We ran ωB97X-D3(BJ) on gaseous Cu(allyl) (name: (allyl)copper) and found that its shortest Cu-C distance (center to ligand) is 1.924 Å and its longest Cu-C distance (center to ligand) is 3.727 Å.
We ran PBE0-D3(BJ) on gaseous Cu(iPrCp) and found that its shortest Cu-C distance (centre to ligand) is 2.148 Å, its longest Cu-C distance (centre to ligand) is 2.166 Å, its intrinsic atomic orbital charge on the central Cu is 0.89 e and its Bader charge on the central Cu is 0.54 e.
We ran ωB97X-D3(BJ) on gaseous CuCp(CO)⁺ (doublet, cation of: carbonyl(cyclopentadienyl)copper) and found that its shortest Cu-C distance (center to ligand) is 1.907 Å, its longest Cu-C distance (center to ligand) is 2.284 Å and its C-Cu-Cp angle is 173 degrees.
We ran ωB97X-D3(BJ) on gaseous CuCp(py) (name: (cyclopentadienyl)(pyridine)copper) and found that its shortest Cu-C distance (center to ligand) is 2.222 Å, its longest Cu-C distance (center to ligand) is 2.239 Å, its Cu-N distance is 1.933 Å and its Cp-Cu-N angle is 178 degrees.
We ran ωB97X-D3(BJ) on gaseous Cu(allyl)2⁻ (singlet, rearranged, anion of: bis(allyl)copper) and found that its shortest Cu-C distance is 1.989 Å.
We ran ωB97X-D3(BJ) on gaseous CuCp(NH3)⁻ (doublet, anion of: ammine(cyclopentadienyl)copper) (remark: more diffuse functions might bind the anion more) and found that its shortest Cu-C distance (center to ligand) is 2.124 Å, its longest Cu-C distance (center to ligand) is 2.644 Å, its Cu-N distance is 1.960 Å and its Cp-Cu-N angle is 157 degrees.